First-principles data

Calculations on monoclinic Cu2PtAg (space group #10) (superlattice, 1/1 stacking) with EAM (force field) yield an atomic volume of 13.6 Å^3/atom.

With HSE06, we obtain for trigonal Ag2YbLiSbP (space group #156) (superlattice, 1/1 stacking) an E_form of -0.53 eV per atom.